Calculated properties

Within harmonic transition-state theory on rev-vdW-DF2, CH3CH2OH* + F* → CH3CH2O* + HF* on Ru(0001) (remark: this method missed its lab check on barriers; a lower minimum lies just before the saddle) is found to have a log10 of the forward rate constant in site⁻¹ s⁻¹ at 200 °C and unit coverages of 11.8, a log10 of the forward rate constant in site⁻¹ s⁻¹ at 300 °C and unit coverages of 12.0 and a log10 of the forward rate constant in site⁻¹ s⁻¹ at 400 °C and unit coverages of 12.2.

Within LDA on r²SCAN+rVV10 geometries, La substituting for Zr paired with an O vacancy at the 180° domain wall on (010) in polar orthorhombic (Pca2₁) ZrO2 (Pbca-like wall with tetragonal mode reversed and polar layers in registry, q = +1, defect pair at (0, 0, 0) and (-0.25, -0.25, -0.25) in the nonpolar parent cell, 3-fold coordinated O site, one pair per 54 Å² of wall) (remark: not checked against measurements; the defect changes its form as the wall passes; a layer can be half reversed, so the wall's places are only nominal; uncorrected for its images' field, which can attract the wall) is found to have a binding energy of the defect to the domain wall, positive for attraction of -0.019 eV.